Calculated properties

dehydrated a-SiO<sub>2</sub> (strained, exposed Si sites, 1.4 free OH nm⁻²), Cl atom (in Cl5Ta; bonded to Ta; Cl-Ta 2.26 Å) of reacted TaCl5 (inserted into a surface Si-O bond), coverage 0.69 per nm² by HSE06 ΔSCF on r2SCAN+rVV10 geometries (remark: its lab check passed, but had no case like this; one small patch, and a learned potential made the glass; the surface is metastable, as it has a lower form; other products may be lower) -> core-level Cl 2p3/2 binding energy (from the vacuum level of the adsorbate-free surface, calibrated to one measured line) 205.33 eV
adsorbate-free Ru(0001), Cl atom (bonded to Ta, and to Ru of the surface; one of 2 alike) of intact adsorbed TaCl5, coverage 0.99 per nm² by PBEsol ΔSCF on r2SCAN+rVV10 geometries (remark: its lab check passed, but had no case like this) -> core-level Cl 2p3/2 binding energy (from the Fermi level, calibrated to one measured line) 199.08 eV
am-Al<sub>2</sub>O<sub>3</sub> with a surface OH concentration of 7.2 per nm², Cl atom (bonded to Si; one of 2 alike) of intact adsorbed SiHCl3, coverage 0.90 per nm² by PBEsol ΔSCF on r2SCAN+rVV10 geometries (remark: its lab check passed, but had no case like this; one small patch, and a learned potential made the glass; the surface is metastable, as it has a lower form; at best metastable, as a reacted form is lower; a bond of the surface opens) -> core-level Cl 2p3/2 binding energy (from the vacuum level of the adsorbate-free surface, calibrated to one measured line) 204.80 eV